Computed values

At the DFT-r2SCAN level, monoclinic MoW₃O₁₂ (#6) ((001) plane strained biaxially by +0.8%) shows an E(ε) − E(0) of 1.602 meV atom⁻¹ and an average in-plane stress (σxx + σyy)/2 (tensile > 0) of 2.288 GPa. According to DFT (LDA), tetragonal Cs₄TlCl₅ (#79) (uniaxial strain ε = +2.4% along [100]) has an E(ε) − E(0) of 1.650 meV atom⁻¹ and a uniaxial stress (tension positive) of 0.611 GPa. According to r²SCAN+D3(BJ)-ATM, zinc selenide (uniaxial strain ε = +1.5% along [001]) has an E(ε) − E(0) of 0.817 meV atom⁻¹ and a uniaxial stress (tension positive) of 0.792 GPa. At the DFT-r2SCAN level, Sr4ZrPb3O12 (P-1) (+0.8% biaxial strain in the (010) plane) shows an E(ε) − E(0) of 1.297 meV atom⁻¹ and an average in-plane stress (σxx + σyy)/2 (tensile > 0) of 1.775 GPa. At the BLYP level, Mg3Zn2Se2Te3 (R3m) (+3% biaxial strain in the (10-10) plane) shows an E(ε) − E(0) of 11.32 meV atom⁻¹ and an average in-plane stress (σxx + σyy)/2 (tensile > 0) of 1.846 GPa. According to DFT-r2SCAN, In2TaNbO8 (P2) (-0.75% biaxial strain in the (010) plane) has an E(ε) − E(0) of 1.284 meV atom⁻¹ and an average in-plane stress (σxx + σyy)/2 (tensile > 0) of -2.272 GPa. At the PET-OMAD-S (machine-learned potential) level, rhombohedral InAlO₃ (#160) (uniaxial strain ε = +1.5% along [112̄0]) shows an E(ε) − E(0) of 1.470 meV atom⁻¹ and a uniaxial stress (tension positive) of 2.893 GPa. At the DFT-PBEsol level, InGaN2 (P-4m2) (-1% biaxial strain in the (100) plane) shows an E(ε) − E(0) of 2.694 meV atom⁻¹ and an average in-plane stress (σxx + σyy)/2 (tensile > 0) of -3.175 GPa. According to PET-MAD-S 1.6 (machine-learned potential), monoclinic HfZrTi₂Ni₄Ge₄ (#6) (shear strain of +2.25% between the [010] and [001] directions) has an E(ε) − E(0) of 2.308 meV atom⁻¹ and a shear stress τ of 1.990 GPa. At the AM05 level, ZnO2 (Pa-3) (+3% biaxial strain in the (001) plane) shows an E(ε) − E(0) of 12.45 meV atom⁻¹ and an average in-plane stress (σxx + σyy)/2 (tensile > 0) of 6.104 GPa. According to MACE-MPA-0 (machine-learned potential), perovskite gadolinium scandate (uniaxial strain ε = -3% along [001]) has an E(ε) − E(0) of 7.334 meV atom⁻¹ and a uniaxial stress (tension positive) of -5.945 GPa. According to rVV10, monoclinic Al₂Se₅ (#12) (uniaxial [010] strain of -3%, laterally clamped) has an E(ε) − E(0) of 6.832 meV atom⁻¹ and a uniaxial stress (tension positive) of -2.932 GPa.